{"compound": "TiN (100), bare", "system": "reaction Ru(tmm)(CO)3 → Ru(tmm)(CO)2* + CO* (Ru(tmm)(CO)3 = tricarbonyl(trimethylenemethane)ruthenium) at a full inhibitor layer of 1,3-dimethylimidazol-2-ylidene (bound by IMe → C5H7N2* + ½ H2; 3.4 per nm²), less one molecule per cell,, surface cell area 1.78 nm²", "method": "r2SCAN+rVV10", "remark": "an unconfirmed saddle; its electronic state is in doubt", "reacting Ru-C distance at the transition state [Å]": 3.48, "reacting C-Ti distance at the transition state [Å]": 2.84}
{"compound": "0.25 ML O(hcp)/Ru(0001) in the (2×2) phase", "system": "reaction Ru(tmm)(CO)3 → Ru(tmm)(CO)2* + CO* (Ru(tmm)(CO)3 = tricarbonyl(trimethylenemethane)ruthenium) at a full inhibitor layer of (dimethylamino)trimethylsilane (bound by SiMe3(NMe2) → SiC3H9* + C2H6N*; 1.1 per nm²), less one molecule per cell,, surface cell area 1.76 nm²", "method": "r2SCAN+rVV10", "reacting Ru-C distance at the transition state (shorter of two) [Å]": 2.14, "reacting Ru-C distance at the transition state (longer of two) [Å]": 2.15, "reacting Ru-Ru distance at the transition state [Å]": 2.68}
{"compound": "Cu(111) (clean surface)", "system": "reaction Ru(tmm)(CO)3 → Ru(tmm)(CO)2* + CO* (Ru(tmm)(CO)3 = tricarbonyl(trimethylenemethane)ruthenium) at a full inhibitor layer of 1-hexene (bound by BuCHCH2 → C6H11* + ½ H2; 2.7 per nm²), less one molecule per cell,, surface cell area 1.48 nm²", "method": "r2SCAN+rVV10", "remark": "an unconfirmed saddle; the inhibitors move aside, over an unknown barrier", "reacting Ru-C distance at the transition state [Å]": 2.30, "reacting C-Cu distance at the transition state [Å]": 1.89}
{"compound": "W(110) (clean surface)", "system": "reaction Ru(tmm)(CO)3 → Ru(tmm)(CO)2* + CO* (Ru(tmm)(CO)3 = tricarbonyl(trimethylenemethane)ruthenium) at a full inhibitor layer of aniline (bound by aniline → C6H6N* + ½ H2; 2.7 per nm²), surface cell area 1.48 nm²", "method": "r2SCAN+rVV10", "reacting Ru-C distance at the transition state [Å]": 2.81, "reacting Ru-W distance at the transition state [Å]": 4.39, "reacting C-W distance at the transition state [Å]": 2.66}